Simulation summary

Compound & Symmetry & System & Method & Result \\
\hline
Bi2S2Te & Fmmm & - & PBEsol & calculated band gap 0.00 eV \\
BaCaPt & P4/nmm & (100) surface, 9.4 Å film & r2SCAN & mean distance to the nearest neighbour 2.966 Å; distance between the film's outermost nuclei 7.656 Å; shortest distance between two atoms 2.799 Å \\